{"formula": "Fr2KH3", "sg": "I4/mmm", "xc": "LDA+SOC", "elastic constant C13 [GPa]": 2.95, "elastic constant C33 [GPa]": 35.92, "elastic constant C44 [GPa]": 7.19, "Poisson's ratio (Hill average)": 0.193, "longitudinal speed of sound in a polycrystal [km/s]": 2.244, "transverse speed of sound in a polycrystal [km/s]": 1.384}
{"formula": "AgInSiSe4", "sg": "I-4", "xc": "DFT (PBEsol)", "energy of formation [eV per atom]": -0.41}
{"formula": "FrNa2AsO4", "sg": "I-42m", "xc": "DFT (PBEsol)", "volume [Å³ per atom]": 17.2}
{"formula": "ScTiAu4Al2", "sg": "P4/mmm", "xc": "DFT-LDA", "lowest optical phonon at the zone centre (negative if imaginary) [cm⁻¹]": 31.64}
{"formula": "YHfPt4Si2", "sg": "P-6m2", "xc": "HSE06 hybrid DFT", "density of states within about 0.2 eV of the Fermi level [states/eV per atom]": 0.131}
{"formula": "ZrN", "sg": "P-62m", "case": "+2.4% biaxial strain in the (0001) plane", "xc": "r2SCAN meta-GGA", "strain normal to the (0001) plane [%]": -1.062}
{"formula": "CuCdAlSe3", "sg": "Cm", "xc": "PET-MAD-S 1.6 (machine-learned potential)", "energy of formation [eV per atom]": -0.74}
{"formula": "RbIrS2", "sg": "P-3m1", "case": "on the lattice of KIrS2", "xc": "DFT-LDA", "calculated band gap [eV]": 1.26}
{"formula": "AlNb2W3", "sg": "P2/m", "xc": "DFT (PBEsol)", "volume [Å³ per atom]": 16.1}
{"formula": "MgZn2O3", "sg": "I4/mmm", "case": "-1.6% biaxial strain in the (001) plane", "xc": "r2SCAN meta-GGA", "energy relative to the unstrained cell [meV/atom]": 4.621, "mean in-plane stress, positive in tension [GPa]": -4.973}
{"formula": "MgZn3Zr4Rh4", "sg": "I4mm", "case": "-0.8% uniaxial strain along [001]", "xc": "r2SCAN+rVV10", "density of states within about 0.4 eV of the Fermi level [states/eV per atom]": 0.578, "energy relative to the unstrained cell [meV/atom]": 0.404, "uniaxial stress, positive in tension [GPa]": -1.133}
{"formula": "chalcopyrite lithium indium telluride", "case": "+2.4% biaxial strain in the (110) plane", "xc": "r2SCAN meta-GGA", "remark": "without LO-TO splitting", "top optical phonon [cm⁻¹]": 300}
{"formula": "TaNbCo3Cu", "sg": "R3m", "case": "+1.5% biaxial strain in the (0001) plane", "xc": "r2SCAN meta-GGA", "strain normal to the (0001) plane [%]": -1.095}
{"formula": "LaMnCo2", "sg": "R-3m", "xc": "HSE06 hybrid DFT", "remark": "doubtful: it relaxed to a cell whose proportions differ from the given one's by over 8%", "density of states within about 0.2 eV of the Fermi level [states/eV per atom]": 0.544, "spin polarisation near the Fermi level [%]": -41.48, "largest spin moment on one atom [μB]": 4.321}
{"formula": "YIn2ScO6", "sg": "P1", "xc": "DFT (PBEsol)", "shear modulus (Hill average) [GPa]": 58.42, "Young's modulus (Hill average) [GPa]": 155.9, "Poisson's ratio (Hill average)": 0.334, "longitudinal speed of sound in a polycrystal [km/s]": 6.364, "transverse speed of sound in a polycrystal [km/s]": 3.176}
{"formula": "TiCoAgCu", "sg": "P4mm", "xc": "DFT-LDA", "density of states within about 0.2 eV of the Fermi level [states/eV per atom]": 0.878, "mean Fermi velocity [10⁵ m/s]": 2.383}
{"formula": "Mo4C3", "sg": "I4/mmm", "xc": "rev-vdW-DF2", "density of states within about 0.2 eV of the Fermi level [states/eV per atom]": 0.476}
{"formula": "Zn2SnSiAs4", "sg": "I-42m", "xc": "DFT (PBEsol)", "elastic constant C44 [GPa]": 48.22, "Poisson's ratio (Hill average)": 0.272, "longitudinal speed of sound in a polycrystal [km/s]": 4.742, "transverse speed of sound in a polycrystal [km/s]": 2.655, "elastic Debye temperature [K]": 309.4}
{"formula": "Ga2At3", "sg": "I41/amd", "xc": "PET-MAD-S 1.6 (machine-learned potential)", "lowest optical phonon at the zone centre (negative if imaginary) [cm⁻¹]": -38.07}
{"formula": "Cd3ZnS3Te", "sg": "P3m1", "case": "+1.5% biaxial strain in the (0001) plane", "xc": "BEEF-vdW", "calculated band gap [eV]": 0.00}
{"formula": "Zr3S5Te", "sg": "P31m", "xc": "r2SCAN+rVV10", "calculated band gap [eV]": 0.92}
{"formula": "ScZnGa2", "sg": "R-3m", "xc": "r2SCAN meta-GGA", "resistivity times mean free path, ρλ (in the basal plane) [10⁻¹⁶ Ω m²]": 18.26, "resistivity times mean free path, ρλ (along c) [10⁻¹⁶ Ω m²]": 14.35}
{"formula": "Hf2SnPtSe8", "sg": "P3m1", "xc": "r2SCAN+rVV10", "lattice constant a [Å]": 3.757, "lattice constant c [Å]": 24.13, "density [g/cm³]": 7.332, "mean distance to the nearest neighbour [Å]": 2.639}
{"formula": "hexagonal lanthanum oxide", "case": "-1.5% uniaxial strain along [11-20]", "xc": "HSE06 hybrid DFT", "calculated band gap [eV]": 5.29, "lab value": "unstrained La2O3 (P-3m1): band gap 6.0 eV (indirect, approximate)"}
{"formula": "MnGe2I6", "sg": "C2/m", "case": "on the lattice of MgGe2I6", "xc": "HSE06 hybrid DFT", "largest spin moment on one atom [μB]": 4.540}
{"formula": "ZrRuZn2", "sg": "P4/mmm", "case": "on the lattice of ZrRuAu2", "xc": "r2SCAN+SOC", "density of states within about 0.2 eV of the Fermi level [states/eV per atom]": 0.655}
{"formula": "MgTl2SiSe4", "sg": "I-42m", "xc": "DFT (PBEsol)", "lowest optical phonon at the zone centre (negative if imaginary) [cm⁻¹]": 23.46}
{"formula": "Li4Sr3Sn2N6", "sg": "C2/m", "xc": "AM05", "remark": "doubtful", "hole mass (harmonic mean over directions) [m_e]": 0.635}
{"formula": "Nb2MoCo", "sg": "P4/mmm", "case": "+1.2% uniaxial strain along [001]", "xc": "TASK", "net moment [μB per atom]": 0.35}
{"formula": "NiAu4Ag", "sg": "P4/mmm", "case": "+4.5% shear strain between [100] and [001]", "xc": "BEEF-vdW", "density of states within about 0.2 eV of the Fermi level [states/eV per atom]": 0.479, "energy relative to the unstrained cell [meV/atom]": 4.959, "shear stress [GPa]": 2.025}
{"formula": "Rb2CuAuO4", "sg": "Amm2", "xc": "WC", "volume [Å³ per atom]": 20.9}
{"formula": "Ge5SSe3Te", "sg": "R3m", "case": "+0.5% biaxial strain in the (0001) plane", "xc": "HSE06 hybrid DFT", "volume [Å³ per atom]": 23.7}